1. Mo$_{3}$Si in Pm-3n, He bound to the Si vacancy: r2SCAN meta-GGA (remark: not checked against measurements) base-10 logarithm of the number of vacancies per host atom needed to bind half of the helium atoms at 100 °C -44.9, base-10 logarithm of the number of vacancies per host atom needed to bind half of the helium atoms at 400 °C -25.4, base-10 logarithm of the number of vacancies per host atom needed to bind half of the helium atoms at 800 °C -16.3